[PBE, for the best-conducting or the mean polarisation] ScNi2Al [Fm-3m, #225], wavelength: 800, thickness: 10: lowest plasmon resonance energy (max-conductivity or avg. polarization) = 14.65 eV
[r²SCAN+rVV10] Nb2Te6I [P2_1/c, #14]: E_f = -0.45 eV per atom
[DFT-r2SCAN] YCuSi2 [Cmcm, #63]: E_f = -0.61 eV per atom
[DFT-r2SCAN] AsF3 [Pna2_1, #33]: high-frequency relative permittivity = 2.15, min ω_opt(Γ) = 28 cm⁻¹, highest zone-centre phonon wavenumber with the longitudinal-optical (LO) correction = 709 cm⁻¹, average frequency ω_avg of the polar lattice vibrations = 112 cm⁻¹
[DFT-r2SCAN] Rb2PoO3 [P-3, #147]: volume per atom = 22.9 Å³ per atom
[r²SCAN+rVV10] chalcopyrite-type LiPN2: theoretical bandgap energy = 4.28 eV
[DFT-r2SCAN] Ba2EuS6 [C2, #5]: volume per atom = 25.9 Å³ per atom
[r²SCAN+rVV10] Y2RuI2 [P-3m1, #164]: current spin polarisation (positive for majority spin) = 16 %, RMS Fermi velocity v_F,rms = 2.48 10⁵ m/s, smallest unscreened plasma frequency for any polarisation direction = 0.45 eV, ρ_0λ = 150.1 10⁻¹⁶ Ω m², (ρλ)_min (best transport axis) = 108.1 10⁻¹⁶ Ω m², highest ρλ among the transport axes = 673.0 10⁻¹⁶ Ω m²